| Crystal | Space group | Theory | Mixing enthalpy with respect to F-43m TiRhAs and F-43m TiRhP [meV/atom] |
|---|---|---|---|
| tetragonal AsPRh2Ti2 | P-4m2 | TPSS | 4.943 |